Computed values

[r²SCAN] rock-salt indium nitride (Fm-3m, no. 225): vt (polycrystal) = 3.601 km/s, Debye characteristic temperature from elastic data = 511.6 K [lab value: InN (P63mc): Debye temperature 660 K (298 K)]
[GFN1-xTB (tight binding)] SnSi11 (Cm): vt (polycrystal) = 3.434 km/s, Debye characteristic temperature from elastic data = 393.0 K
[Tersoff (force field)] diamond (carbon): vt (polycrystal) = 12.75 km/s, Debye characteristic temperature from elastic data = 2317 K [lab value: transverse speed of sound 12.3 km/s (diamond, derived from measured elastic constants), Debye temperature 1860 K (diamond)]
[r²SCAN] wurtzite boron phosphide: vt (polycrystal) = 7.657 km/s, Debye characteristic temperature from elastic data = 1100 K [lab value: BP (sphalerite, F-43m): Debye temperature 980 K (approximate, low-temperature form)]
[GGA-PBE] gallium phosphide (F-43m, no. 216), constrained to the InP lattice: vt (polycrystal) = 3.214 km/s, Debye characteristic temperature from elastic data = 346.9 K [lab value: unstrained GaP (zincblende, F-43m): Debye temperature 456 K]
[r²SCAN] cesium gold copper oxide (Cs2AuCuO2) (C2/m, no. 12): vt (polycrystal) = 1.077 km/s, Debye characteristic temperature from elastic data = 118.6 K
[SevenNet-l3i5 (machine-learned potential)] chromium molybdenum nitride (CrMoN2) (P-3m1, no. 164), 62% unlike-species pairs, P-3m1 ordering (remark: doubtful: the cells may differ in a second way, such as a distortion that only some of them made, so their differences needn't come from the stated change): vt (polycrystal) = 4.421 km/s, Debye characteristic temperature from elastic data = 698.6 K
[GFN1-xTB (tight binding)] B3NP2 (P3m1): vt (polycrystal) = 6.876 km/s, Debye characteristic temperature from elastic data = 1052 K
[GGA-PBEsol] tantalum iodide (Ta2I) (C2/m, no. 12): vt (polycrystal) = 2.108 km/s, Debye characteristic temperature from elastic data = 255.7 K
[GGA-PBEsol] ordered Ta0.5Nb0.5N (Imm2, no. 44): vt (polycrystal) = 4.698 km/s, Debye characteristic temperature from elastic data = 702.0 K
[GGA-PBEsol] intermetallic IrCo2Al (P4/mmm, no. 123): vt (polycrystal) = 3.212 km/s, Debye characteristic temperature from elastic data = 468.2 K
[MACE-MPA-0 (machine-learned potential)] wurtzite Si0.5Ge0.5: vt (polycrystal) = 3.485 km/s, Debye characteristic temperature from elastic data = 411.9 K
[GGA-PBE] intermetallic IrAl3 (Pmm2, no. 25): vt (polycrystal) = 2.325 km/s, Debye characteristic temperature from elastic data = 319.0 K
[GGA-PBEsol] Zn3SeTe2 (Imm2, no. 44): vt (polycrystal) = 2.113 km/s, Debye characteristic temperature from elastic data = 237.2 K
[rigid-ion Morse (force field)] BaSrZrSnO6 (P4/nmm, no. 129): vt (polycrystal) = 3.981 km/s, Debye characteristic temperature from elastic data = 543.6 K
[PET-OMat-S (machine-learned potential)] ordered Sc0.6In0.2Al0.2N (C2/m, no. 12): vt (polycrystal) = 4.936 km/s, Debye characteristic temperature from elastic data = 727.6 K
[GGA-PBE] hexagonal close-packed technetium: vt (polycrystal) = 3.540 km/s, Debye characteristic temperature from elastic data = 483.6 K [lab value: transverse speed of sound 3270 m/s (hcp, polycrystal, 298 K), Debye temperature 411 K (A3)]
[r²SCAN] ordered In0.5Ga0.5P (P-4m2, no. 115): vt (polycrystal) = 3.114 km/s, Debye characteristic temperature from elastic data = 362.7 K
[GGA-PBE] ordered AlP0.25As0.75 (R3m, no. 160): vt (polycrystal) = 3.546 km/s, Debye characteristic temperature from elastic data = 413.3 K
[GGA-PBEsol] CdBeSSe (Pmm2, no. 25): vt (polycrystal) = 2.484 km/s, Debye characteristic temperature from elastic data = 303.2 K
[MACE-MPA-0 (machine-learned potential)] zirconium tantalum aluminum carbide (ZrTaAlC) (P3m1, no. 156): vt (polycrystal) = 3.324 km/s, Debye characteristic temperature from elastic data = 439.1 K
[GGA-PBEsol] Ta2Br (C2/m): vt (polycrystal) = 2.155 km/s, Debye characteristic temperature from elastic data = 270.2 K
[GGA-PBEsol] ordered SrZr0.5Ti0.5O3 (Fm-3m, no. 225): vt (polycrystal) = 4.359 km/s, Debye characteristic temperature from elastic data = 614.8 K
[GGA-PBE] diamond-cubic germanium (Fd-3m, no. 227): vt (polycrystal) = 2.936 km/s, Debye characteristic temperature from elastic data = 335.1 K [lab value: transverse speed of sound 3.2 km/s (cubic), Debye temperature 374 K]
[GGA-PBEsol] rock-salt cesium bromide (Fm-3m, no. 225): vt (polycrystal) = 1.225 km/s, Debye characteristic temperature from elastic data = 113.2 K [lab value: CsBr (CsCl structure, Pm-3m): Debye temperature 149.5 K (from elastic constants, near 0 K); CsBr (CsCl type, Pm-3m): transverse speed of sound 1.408 km/s (single crystal, 298 K, Hill average of single-crystal constants, ultrasonic pulse)]
[GGA-PBE] ordered AlAs0.75Sb0.25 (Pmm2, no. 25): vt (polycrystal) = 3.162 km/s, Debye characteristic temperature from elastic data = 356.4 K
[MACE-MPA-0 (machine-learned potential)] In2GeSiO7 (C2/m), C2/m order with 100% unlike pairs: vt (polycrystal) = 3.134 km/s, Debye characteristic temperature from elastic data = 445.2 K
[GGA-PBEsol] cubic barium titanate: vt (polycrystal) = 4.349 km/s, Debye characteristic temperature from elastic data = 616.6 K [lab value: BaTiO3 (P4mm): transverse speed of sound 3.03 km/s (293 K, sample density 5.5 g/cm3)]
[GGA-PBEsol] HfSiSe (P4/nmm) (remark: doubtful): vt (polycrystal) = 3.111 km/s, Debye characteristic temperature from elastic data = 394.7 K
[GGA-PBE] Cu (Fm-3m): vt (polycrystal) = 2.427 km/s, Debye characteristic temperature from elastic data = 353.7 K [lab value: transverse speed of sound 2260 m/s (mean value), Debye temperature 343 K (low-temperature value)]
[GGA-PBEsol] ordered Ge0.125Si0.875 (Pmm2, no. 25): vt (polycrystal) = 4.688 km/s, Debye characteristic temperature from elastic data = 566.2 K
[GGA-PBE] wurtzite indium phosphide (P6_3mc, no. 186): vt (polycrystal) = 2.595 km/s, Debye characteristic temperature from elastic data = 288.9 K [lab value: InP (zincblende, F-43m): transverse speed of sound 3.1 km/s (300 K), Debye temperature 321 K (0 K)]